Computed values

With ωB97M-V//ωB97X-D3(BJ), we obtain for the gas-phase dissociation TiCl3(OiPr)⁺ → TiCl3⁺ + OiPr (remark: not checked against measurements; the ion is at best metastable) a D(0 K) of 2.94 eV.
With ωB97M-V//ωB97X-D3(BJ), we obtain for the gas-phase dissociation GeMe3Cl⁻ (in loosely held pieces) → GeMe3⁻ + Cl (remark: not checked against measurements; the ion is at best metastable; a dipole-bound anion wouldn't show in this basis) a D(0 K) of 2.86 eV.
Calculations on the gas-phase dissociation SnMe(CF3)⁺ → Sn(CF3)⁺ + CH3 with ωB97M-V//ωB97X-D3(BJ) (remark: not checked against measurements) yield a D(0 K) of 1.56 eV.
Calculations on the gas-phase dissociation SiMe2(CF3)⁺ → SiMe2 + CF3⁺ with ωB97M-V//ωB97X-D3(BJ) (remark: not checked against measurements) yield a D(0 K) of 4.43 eV.
With ωB97M-V//ωB97X-D3(BJ), we obtain for the gas-phase dissociation InF3(NHMe2)⁺ (in loosely held pieces) → InF2(NHMe2) + F⁺ (remark: not checked against measurements) a D(0 K) of 13.04 eV.
Calculations on loss of Br⁻ from gaseous SFBr⁻ to give SF with ωB97M-V//ωB97X-D3(BJ) (remark: not checked against measurements) yield a D(0 K) of 0.89 eV.
Calculations on the gas-phase dissociation InMe(OMe)2⁺ → In(OMe)2 + CH3⁺ with ωB97M-V//ωB97X-D3(BJ) (remark: not checked against measurements) yield a D(0 K) of 3.91 eV.
With ωB97M-V//ωB97X-D3(BJ), we obtain for the gas-phase dissociation La(OMe)2⁺ → La(OMe)⁺ + OCH3 (remark: not checked against measurements) a D(0 K) of 5.10 eV.
With ωB97M-V//ωB97X-D3(BJ), we obtain for the gas-phase dissociation GeMe3(NEtMe)⁺ → GeMe2(NEtMe) + CH3⁺ (remark: not checked against measurements) a D(0 K) of 5.89 eV.
With ωB97M-V//ωB97X-D3(BJ), we obtain for the gas-phase dissociation SiMe(OH)⁻ → SiMe⁻ + OH (remark: not checked against measurements; more diffuse functions might bind the anion more; the ion is at best metastable) a D(0 K) of 4.52 eV.
Calculations on the gas-phase dissociation SiH2(SMe)⁻ → SiH2 + SMe⁻ with ωB97M-V//ωB97X-D3(BJ) (remark: not checked against measurements) yield a D(0 K) of 2.54 eV.
Calculations on the gas-phase dissociation SbHCl⁻ → SbH + Cl⁻ with ωB97M-V//ωB97X-D3(BJ) (remark: not checked against measurements) yield a D(0 K) of 1.22 eV.
Calculations on the splitting of Mo(CO)5⁺ in vacuum into neutral Mo(CO)4 and the CO cation with ωB97M-V//ωB97X-D3(BJ) (remark: not checked against measurements; far from the other functionals) yield a D(0 K) of 7.86 eV.
Calculations on the gas-phase dissociation WCp(CO)⁺ → WCp⁺ + CO with ωB97M-V//ωB97X-D3(BJ) (remark: not checked against measurements; a ground state's spin is unsure) yield a D(0 K) of 2.03 eV.
Calculations on the gas-phase unimolecular decomposition of the ZrF2Cl cation to ZrFCl + F⁺ with ωB97M-V//ωB97X-D3(BJ) (remark: not checked against measurements) yield a D(0 K) of 16.42 eV.
Calculations on the gas-phase dissociation Mg(tBu)Cl⁻ → Mg(tBu) + Cl⁻ with ωB97M-V//ωB97X-D3(BJ) (remark: not checked against measurements) yield a D(0 K) of 1.85 eV.